Simulation summary

At the r2SCAN+rVV10 level, GaSn2Ge2 (I-4, No. 82) shows a theoretical density of 6.89 g/cm^3, a formation energy ΔE_cp relative to the most competing phases of 209 meV per atom, an E_coh of 3.41 eV atom⁻¹ and a DOS(E_F) of 0.38 per eV per atom. At the r2SCAN+rVV10 level, BiOCl (R-3m) shows a theoretical density of 6.80 g/cm^3 and an E_coh of 3.57 eV atom⁻¹. In the lab, BiOCl (tetragonal, P4/nmm) shows a density of 7.72 g/cm³ (298 K). According to PBEsol, GaV12O6 (R-3, No. 148) has a theoretical density of 6.56 g/cm^3, a formation energy ΔE_cp relative to the most competing phases of 126 meV per atom and a DOS(E_F) of 0.87 per eV per atom. At the r²SCAN level, NaCu3O4 (Pm-3n) shows a theoretical density of 5.84 g/cm^3, a formation energy ΔE_cp relative to the most competing phases of 37 meV per atom, an E_coh of 3.94 eV atom⁻¹ and a DOS(E_F) of 0.29 per eV per atom. At the r²SCAN level, NaCuS2 (Cmcm, No. 63) shows a theoretical density of 2.67 g/cm^3 and an E_coh of 3.30 eV atom⁻¹. According to rev-vdW-DF2, dihafnium nitride (R-3m, No. 166) has a theoretical density of 13.34 g/cm^3, a formation energy ΔE_cp relative to the most competing phases of 81 meV per atom and a DOS(E_F) of 0.76 per eV per atom. At the r²SCAN level, SrScCrO4 (Pnma) shows a theoretical density of 5.05 g/cm^3 and an E_coh of 6.08 eV atom⁻¹. At the r²SCAN level, cristobalite-type BPO4 (I-4) shows a theoretical density of 2.79 g/cm^3, a formation energy ΔE_cp relative to the most competing phases of -180 meV per atom and an E_coh of 5.94 eV atom⁻¹. Experimentally, it has a density of 2.802 g/cm³ (high-cristobalite type, X-ray density). According to r²SCAN, Mo4ReN3 (P3m1) has a theoretical density of 11.17 g/cm^3, a formation energy ΔE_cp relative to the most competing phases of 34 meV per atom, an E_coh of 5.93 eV atom⁻¹ and a DOS(E_F) of 0.35 per eV per atom. At the r2SCAN+rVV10 level, BiSbS4 (C2/m, No. 12) shows a theoretical density of 5.29 g/cm^3, a formation energy ΔE_cp relative to the most competing phases of 17 meV per atom and an E_coh of 3.25 eV atom⁻¹. At the r²SCAN level, ScSiS3 (R-3, No. 148) shows a theoretical density of 2.54 g/cm^3, a formation energy ΔE_cp relative to the most competing phases of 46 meV per atom and an E_coh of 4.91 eV atom⁻¹. According to r²SCAN, shandite Co3InSnS2 has a theoretical density of 7.31 g/cm^3, a formation energy ΔE_cp relative to the most competing phases of 34 meV per atom and an E_coh of 4.01 eV atom⁻¹. According to r²SCAN, SrCaF (P4/nmm) has a theoretical density of 2.44 g/cm^3, a formation energy ΔE_cp relative to the most competing phases of 64 meV per atom, an E_coh of 3.64 eV atom⁻¹ and a DOS(E_F) of 0.61 per eV per atom. According to r²SCAN, Hf3ZrO (Cm, No. 8) has a theoretical density of 11.49 g/cm^3, a formation energy ΔE_cp relative to the most competing phases of 59 meV per atom, an E_coh of 6.67 eV atom⁻¹ and a DOS(E_F) of 0.53 per eV per atom. At the PBEsol level, CaMgNi2H6 (Fm-3m, No. 225) shows a theoretical density of 3.98 g/cm^3, a formation energy ΔE_cp relative to the most competing phases of 9 meV per atom and a DOS(E_F) of 0.15 per eV per atom. According to PBEsol, TaCu3 (P4/mmm, No. 123) has a theoretical density of 11.86 g/cm^3, a formation energy ΔE_cp relative to the most competing phases of 53 meV per atom and a DOS(E_F) of 0.45 per eV per atom.